Computed values

At the r2SCAN level, RbVO(P2O7) in P21/c shows a b-axis hole effective mass of 4.8 m₀, a hole eff. mass (5° from a) of 6.9 m₀ and a mh* (5° from c*) of 41 m₀. At the r2SCAN level, ruthenium oxide (Ru2O5) in C2/m shows a linear pressure coefficient of Eg of -4.9 meV/GPa, a theoretical derivative of the band gap with respect to ln V of 0.46 eV, a theoretical volume deformation potential of the minimum direct band gap of -0.94 eV, a normalized volume derivative of the magnetic moment, (V/M)(dM/dV) of -0.34 and a modulus of hydrostatic compression of 92.9 GPa. At the r2SCAN level, the Ca-Pd-Zn compound CaPd2Zn in R-3m shows a PDOS(EF) of calcium 3d orbitals per eV per atom of Ca of 0.27, a PDOS(EF) of palladium 4d orbitals per eV per atom of Pd of 0.15 and a PDOS(EF) of zinc 3d orbitals per eV per atom of Zn of 0.010. At the r2SCAN level, La3Zn3Al in C2/m shows a hyperbolic spectral bandwidth Δ(ħω) of 0.00 eV and a ⟨ε2^inter⟩ (800–2500 nm) of 47. According to r2SCAN, hafnium osmium phosphide (HfOsP) in P-62m has a N(EF) of 0.62 per eV per atom. At the r2SCAN+U level, manganese vanadium oxide (Mn3VO8) in Cmc21 shows a hole effective mass along a of 10 m₀, a hole effective mass along the c axis of 10 m₀ and a b-axis hole effective mass of 29 m₀. According to r2SCAN, barium silver aluminum fluoride (BaAg2AlF8) in P-1 has a mean net atomic charge of Ag from Bader analysis of 1.05 e, a mean net atomic charge of Ba from Bader analysis of 1.76 e, a mean net atomic charge of Al from Bader analysis of 2.63 e and a mean net atomic charge of F from Bader analysis of -0.81 e. At the r2SCAN+U shifted to the HSE06 gap level, Cs3Mn2Cl2F5 in I4/mmm shows a direct absorption onset at α = 1 μm⁻¹ of 6.46 eV, a theoretical onset energy in excess of the band gap Eg of 0.64 eV, a direct absorption onset at α = 10 μm⁻¹ of 7.19 eV, an α_direct at λ = 589 nm of 0.00 per μm and an ideal solar cell efficiency for a 0.5 μm thick absorber with direct absorption only of 0.0 %.